Task: estimate the a mean-field microkinetic model on rev-vdW-DF2 (worse than guessing on published processes) result for thermal atomic layer deposition of Ru on Ru(0001) from RuOF4 and H2, with RuOF4 dosed first (doses: 10 Pa for 2 s then 100 Pa for 10 s, with 5 s purges) (remark: this model missed its lab check; no growth of Ru; that may be false, as this functional puts deposition too far uphill).
Answer: net Ru gain per ALD cycle at a substrate temperature of 200 °C 0.00 atoms/nm² and net Ru gain per ALD cycle at a substrate temperature of 300 °C 0.043 atoms/nm²